Computed values

Q: What does r2SCAN+rVV10 give for the (012) surface plane of C4P2F12 in P2_1/c, No. 14?
A: The surface energy γ is 0.10 J/m².

Q: What does r2SCAN give for the (100) surface plane of CuMg2GaS4 in Pmn2_1, No. 31?
A: The surface energy γ is 0.57 J/m².

Task: estimate the r2SCAN+rVV10 result for the (021) surface plane of GeTe3 in P1, No. 1.
Answer: surface energy γ 0.32 J/m²

Task: estimate the r2SCAN result for the (211) surface plane of ScMg3 in Pm-3m, No. 221.
Answer: surface energy γ 1.06 J/m²

Q: What does r2SCAN give for the (301) surface plane of Zr5Al3 in I4/mcm, No. 140?
A: The surface energy γ is 1.89 J/m².

Task: estimate the r2SCAN result for the (0001) surface of PrAuPb in P63/mmc (remark: perhaps lowered by a distortion).
Answer: surface energy γ 0.80 J/m²

Q: What does r2SCAN give for the (110) surface plane of Ru4Al3B2 in P4/mmm, No. 123?
A: The surface energy γ is 2.31 J/m².

Q: What does r2SCAN give for the (113) surface of CaNi2SiP in P4/nmm (no spin)?
A: The surface energy γ is 1.41 J/m².

Task: estimate the PBEsol result for the (112) surface of TaNi6Ga in P4/mmm (no spin).
Answer: surface energy γ 2.38 J/m²

Q: What does r2SCAN give for the (100) surface plane of cubic perovskite BaMoO3 in Pm-3m, No. 221?
A: The surface energy γ is 1.26 J/m².

Q: What does r2SCAN+rVV10 give for the (201) surface plane of Y2Zr3Si4 in P4_12_12, No. 92?
A: The surface energy γ is 1.99 J/m².

Task: estimate the r2SCAN result for the (1-10) surface plane of Ag8Hg3Ge4WO16 in P1, No. 1 (remark: perhaps lowered by a distortion).
Answer: surface energy γ 0.20 J/m²

Task: estimate the r2SCAN result for the (10-17) surface plane of CaZr(BO3)2 in R-3, No. 148.
Answer: surface energy γ 0.88 J/m²

Task: estimate the r2SCAN result for the (40-1) surface plane of Mg8FeIn7F40 in C2, No. 5.
Answer: surface energy γ 0.62 J/m²

Q: What does r2SCAN give for the (210) surface of CuAl2O4 in Fd-3m (remark: perhaps lowered by a distortion)?
A: The surface energy γ is 1.90 J/m².

Task: estimate the r2SCAN result for the (110) surface plane of Ti2TaPt5 in Ibam, No. 72.
Answer: surface energy γ 2.24 J/m²

Task: estimate the r2SCAN+D4 result for the (001) surface plane of CuTa2S4 in Pnma, No. 62.
Answer: surface energy γ 0.74 J/m²

Task: estimate the r2SCAN result for the (10-11) surface plane of Ni2HfSb in P6_3/mmc, No. 194 (non-spin-polarized).
Answer: surface energy γ 0.65 J/m²

Task: estimate the r2SCAN result for the (001) surface plane of orthorhombic La2CuO4.
Answer: surface energy γ 1.02 J/m²

Q: What does r2SCAN+rVV10 give for the (01-1) surface plane of Cu2InAlSeS3 in P1, No. 1?
A: The surface energy γ is 0.67 J/m².

Task: estimate the r2SCAN+rVV10 result for the (211) surface of Al2GeSe in I-42d.
Answer: surface energy γ 0.92 J/m²

Task: estimate the r2SCAN+rVV10 result for the (0001) surface plane of CaSnTeO6 in P312, No. 149 (remark: may be polar).
Answer: surface energy γ 2.26 J/m²

Task: estimate the r2SCAN result for the (001) surface of Ti8MnCu3 in P4/mmm.
Answer: surface energy γ 1.87 J/m²

Task: estimate the r2SCAN result for the (100) surface plane of LiMg2Ag2 in Cmcm, No. 63.
Answer: surface energy γ 0.89 J/m²

Q: What does r2SCAN give for the (10-13) surface plane of Nb2Ni3Ga in P6_3/mmc, No. 194?
A: The surface energy γ is 2.36 J/m².

Task: estimate the r2SCAN+rVV10 result for the (20-21) surface of dhcp La in P63/mmc.
Answer: surface energy γ 0.94 J/m²

Task: estimate the r2SCAN result for the (10-1) surface plane of Sc6Cu2O in P2_1/c, No. 14.
Answer: surface energy γ 1.59 J/m²

Q: What does r2SCAN+rVV10 give for the (311) surface plane of Zr2TiO6 in Pbcn, No. 60?
A: The surface energy γ is 1.45 J/m².

Q: What does RPBE give for the (100) surface plane of Pd4ZnSi in Pnma, No. 62?
A: The surface energy γ is 1.16 J/m².

Task: estimate the r2SCAN+rVV10 result for the (22-1) surface plane of Pb7HfSn8Te16 in C2/m, No. 12.
Answer: surface energy γ 0.30 J/m²

Q: What does r2SCAN+D4 give for the (0001) surface plane of Sc3C2 in R-3m, No. 166?
A: The surface energy γ is 0.75 J/m².

Task: estimate the r2SCAN result for the (107) surface plane of TaP in I4_1md, No. 109.
Answer: surface energy γ 2.64 J/m²